Task: estimate the r2SCAN result for TiSn$_{3}$O$_{8}$ in Immm, #71.
Answer: hole effective mass in the Fröhlich model 1.6 m0 and m$_{e}$* (Fröhlich model) 1.4 m0

Task: estimate the r2SCAN result for NbO(PO4) in P4/n.
Answer: hole effective mass in the Fröhlich model 2.3 m0 and m$_{e}$* (Fröhlich model) 2.6 m0

Q: What does r2SCAN give for yttrium orthotantalate in P2$_{1}$/c, #14?
A: The hole effective mass in the Fröhlich model is 3.2 m0 and the m$_{e}$* (Fröhlich model) is 2.0 m0.

Q: What does r2SCAN give for Hg$_{3}$BeS$_{4}$ in I-42m, #121?
A: The hole effective mass in the Fröhlich model is 0.51 m0 and the m$_{e}$* (Fröhlich model) is 0.11 m0.

Q: What does r2SCAN give for bismuth tetroxide in C2/c, #15?
A: The hole effective mass in the Fröhlich model is 2.8 m0 and the m$_{e}$* (Fröhlich model) is 0.80 m0.

Q: What does r2SCAN give for anti-ReO3 cuprous nitride?
A: The hole effective mass in the Fröhlich model is 0.54 m0 and the m$_{e}$* (Fröhlich model) is 0.27 m0.

Q: What does r2SCAN give for MgCdSe$_{2}$ in P-4m2, #115?
A: The hole effective mass in the Fröhlich model is 0.79 m0 and the m$_{e}$* (Fröhlich model) is 0.17 m0.

Task: estimate the r2SCAN result for Mg$_{2}$TeS in I-42d, #122.
Answer: hole effective mass in the Fröhlich model 3.1 m0 and m$_{e}$* (Fröhlich model) 0.23 m0

Q: What does r2SCAN give for dehydroxylated pyrophyllite (Al$_{2}$Si$_{4}$O$_{11}$)?
A: The hole effective mass in the Fröhlich model is 7.1 m0 and the m$_{e}$* (Fröhlich model) is 0.51 m0.

Q: What does r2SCAN give for Y$_{6}$WO$_{12}$ in R-3, #148?
A: The hole effective mass in the Fröhlich model is 3.7 m0 and the m$_{e}$* (Fröhlich model) is 9.2 m0.

Q: What does r2SCAN give for Ba3SbP in P21/c?
A: The hole effective mass in the Fröhlich model is 4.0 m0 and the m$_{e}$* (Fröhlich model) is 1.1 m0.

Q: What does r2SCAN give for ZnTe in F-43m?
A: The hole effective mass in the Fröhlich model is 0.49 m0 and the m$_{e}$* (Fröhlich model) is 0.12 m0.

Task: estimate the r2SCAN result for Ga$_{7}$AlAs$_{8}$ in F-43m, #216.
Answer: hole effective mass in the Fröhlich model 0.40 m0 and m$_{e}$* (Fröhlich model) 0.062 m0

Task: estimate the r2SCAN result for monoclinic gallia.
Answer: hole effective mass in the Fröhlich model 3.9 m0 and m$_{e}$* (Fröhlich model) 0.26 m0

Q: What does r2SCAN give for Mg$_{2}$PN$_{3}$ in Cmc2$_{1}$, #36?
A: The hole effective mass in the Fröhlich model is 1.5 m0 and the m$_{e}$* (Fröhlich model) is 0.40 m0.

Task: estimate the r2SCAN result for Cu$_{2}$BeSiS$_{4}$ in I-42m, #121.
Answer: hole effective mass in the Fröhlich model 0.86 m0 and m$_{e}$* (Fröhlich model) 0.62 m0